Computed values

With LDA, we obtain for Ga3Ni12Hf [P4/mmm] (ε_biax = +1% in the (001) plane) a lattice constant a of 3.588 Å, a lattice constant c of 13.74 Å, a density of 10.25 g/cm³, a mean distance to the nearest neighbour of 2.461 Å, a shortest distance from Ni to its first shell of neighbours of 2.446 Å and a longest distance from Ni to its first shell of neighbours of 2.570 Å.
Calculations on InNa5Se2S2 [P21] (-0.5% [001] uniaxial strain) with GGA-PBEsol yield a lattice constant a of 6.822 Å, a lattice constant b of 9.125 Å, a lattice constant c of 7.858 Å, a density of 3.068 g/cm³, a mean distance to the nearest neighbour of 2.659 Å and a shortest distance from Na to its first shell of neighbours of 2.708 Å.
Calculations on MoZrN2 [R-3m] (pressure: 20 GPa) with r²SCAN yield a lattice constant a of 3.136 Å, a lattice constant c of 14.68 Å, a density of 8.578 g/cm³, a mean distance to the nearest neighbour of 2.183 Å, a shortest distance from N to its first shell of neighbours of 2.181 Å and a longest distance from N to its first shell of neighbours of 2.189 Å.
With GGA-PBEsol, we obtain for pyrite-type MgF2 (pressure: 20 GPa) a lattice constant a of 4.725 Å, a density of 3.923 g/cm³, a mean distance to the nearest neighbour of 1.931 Å, a shortest distance from Mg to its first shell of neighbours of 1.931 Å, a longest distance from Mg to its first shell of neighbours of 1.931 Å and a change in volume of -12.51 %. Measurements on MgF2 (sellaite, P42/mnm) at ambient pressure find a density of 3.148 g/cm³ (artificial material).
Calculations on Ga6Ni2Co4Y [Immm] with GGA-PBE yield a lattice constant a of 5.061 Å, a lattice constant b of 8.166 Å and a lattice constant c of 8.624 Å.
Calculations on CuCoZr2 [Pm] (+0.75% [001] uniaxial strain) with GGA-PBEsol yield a lattice constant a of 3.287 Å, a lattice constant b of 4.044 Å, a lattice constant c of 5.235 Å, a density of 7.709 g/cm³, a mean distance to the nearest neighbour of 2.623 Å and a shortest distance from Co to its first shell of neighbours of 2.577 Å.
Calculations on CuCoSi4 [R-3m] with GGA-PBEsol yield a lattice constant a of 3.853 Å, a lattice constant c of 18.83 Å, a density of 4.833 g/cm³, a mean distance to the nearest neighbour of 2.312 Å, a shortest distance from Co to its first shell of neighbours of 2.274 Å and a longest distance from Co to its first shell of neighbours of 2.330 Å.
With r²SCAN, we obtain for In2GaAlSb4 [Pmm2] (-1.5% uniaxial strain along [010]) a lattice constant a of 4.494 Å, a lattice constant b of 8.849 Å, a lattice constant c of 6.406 Å, a density of 5.301 g/cm³, a mean distance to the nearest neighbour of 2.710 Å and a shortest distance from Al to its first shell of neighbours of 2.686 Å.
Calculations on CoZn5O6 [P3m1] (+1% biaxial strain in the (0001) plane) with GGA-PBEsol yield a lattice constant a of 3.255 Å, a lattice constant c of 15.53 Å, a density of 5.614 g/cm³, a mean distance to the nearest neighbour of 1.971 Å, a shortest distance from Co to its first shell of neighbours of 1.951 Å and a longest distance from Co to its first shell of neighbours of 1.966 Å.
Calculations on MgLaScO4 [I4mm] with GGA-PBEsol yield a lattice constant a of 3.803 Å, a lattice constant c of 11.73 Å, a density of 5.326 g/cm³, a mean distance to the nearest neighbour of 1.972 Å, a shortest distance from Sc to its first shell of neighbours of 2.004 Å and a longest distance from Sc to its first shell of neighbours of 2.004 Å.
Calculations on BiTi3 [P63/mmc] (ε_biax = -2% in the (0001) plane) with GGA-PBE yield a lattice constant a of 5.881 Å, a lattice constant c of 4.911 Å, a density of 7.960 g/cm³, a mean distance to the nearest neighbour of 2.842 Å, a shortest distance from Ti to its first shell of neighbours of 2.809 Å and a longest distance from Ti to its first shell of neighbours of 3.072 Å.
Calculations on ScGeBi3Se7 [P3m1] with r²SCAN+rVV10 yield a lattice constant a of 4.052 Å, a lattice constant c of 22.73 Å, a density of 6.665 g/cm³, a mean distance to the nearest neighbour of 2.800 Å, a shortest distance from Ge to its first shell of neighbours of 2.801 Å and a longest distance from Ge to its first shell of neighbours of 2.834 Å.
Calculations on Ga5CoHf [P4/mmm] with GGA-PBE yield a lattice constant a of 4.154 Å, a lattice constant c of 6.630 Å, a density of 8.507 g/cm³, a mean distance to the nearest neighbour of 2.578 Å, a shortest distance from Co to its first shell of neighbours of 2.453 Å and a longest distance from Co to its first shell of neighbours of 2.453 Å.
Calculations on Cd3B2Sn3C2 [P-6m2] with GGA-PBE yield a lattice constant a of 3.860 Å, a lattice constant c of 14.08 Å, a density of 6.755 g/cm³ and a mean distance to the nearest neighbour of 2.332 Å.
Calculations on NiTl4F7 [F-43m] with PBE+U yield a lattice constant a of 10.41 Å.
Calculations on MoW3Se4Te4 [Pmm2] with PBE+D3(BJ) yield a lattice constant a of 3.388 Å, a lattice constant b of 13.36 Å, a lattice constant c of 5.855 Å, a density of 9.233 g/cm³, a mean distance to the nearest neighbour of 2.593 Å and a shortest distance from W to its first shell of neighbours of 2.529 Å.
Calculations on trigonal Te [P3121] (ε_biax = +3.6% in the (0001) plane) with PBE+D3(BJ) yield a lattice constant a of 4.470 Å, a lattice constant c of 5.804 Å, a density of 6.328 g/cm³, a mean distance to the nearest neighbour of 2.897 Å, a shortest distance from Te to its first shell of neighbours of 2.897 Å and a longest distance from Te to its first shell of neighbours of 2.897 Å. Measurements on unstrained Te (hexagonal (A8), P3121) find a = 4.457, c = 5.929 Å (293 K). Measurements on unstrained Te (hexagonal-rhombohedral, P3121) find a density of 6.24 g/cm³ (293 K).
Calculations on Al4Ni15Ge [P4/mmm] with GGA-PBE yield a lattice constant a of 3.558 Å and a lattice constant c of 17.80 Å.
Calculations on WReS4 [P-6m2] with rev-vdW-DF2 yield a lattice constant a of 3.182 Å, a lattice constant c of 12.21 Å, a density of 7.731 g/cm³, a mean distance to the nearest neighbour of 2.411 Å, a shortest distance from W to its first shell of neighbours of 2.420 Å and a longest distance from W to its first shell of neighbours of 2.420 Å.
Calculations on otavite (CdCO3) [R-3c] with r²SCAN yield a lattice constant a of 4.963 Å, a lattice constant c of 16.29 Å, a density of 4.944 g/cm³, a mean distance to the nearest neighbour of 1.494 Å, a shortest distance from Cd to its first shell of neighbours of 2.305 Å and a longest distance from Cd to its first shell of neighbours of 2.305 Å. In experiments on it, a = 4.92, c = 16.298 Å (calcite type (otavite), 299 K, X-ray diffraction) and the density is 4.96 g/cm³ (otavite, synthetic).
With GGA-PBE, we obtain for Fe2CuNi5 [Pmmm] (-0.5% biaxial strain in the (001) plane) a lattice constant a of 3.490 Å, a lattice constant b of 3.562 Å, a lattice constant c of 7.227 Å, a density of 8.663 g/cm³, a mean distance to the nearest neighbour of 2.490 Å and a shortest distance from Cu to its first shell of neighbours of 2.493 Å.
With r²SCAN, we obtain for Ni4Lu3YSb4 [P-43m] (pressure: 9 GPa) a lattice constant a of 6.100 Å, a density of 9.773 g/cm³, a mean distance to the nearest neighbour of 2.635 Å, a shortest distance from Lu to its first shell of neighbours of 2.635 Å, a longest distance from Lu to its first shell of neighbours of 2.635 Å and a change in volume of -7.117 %.
Calculations on SnCrPb [C222] with GGA-PBE yield a lattice constant a of 5.837 Å, a lattice constant b of 10.07 Å and a lattice constant c of 14.09 Å.
With GGA-PBE, we obtain for AlGaIn2O6 [P-6m2] (ε_biax = -2.25% in the (0001) plane) a lattice constant a of 3.254 Å, a lattice constant c of 12.36 Å, a density of 6.187 g/cm³, a mean distance to the nearest neighbour of 1.975 Å, a shortest distance from Ga to its first shell of neighbours of 1.879 Å and a longest distance from Ga to its first shell of neighbours of 2.022 Å.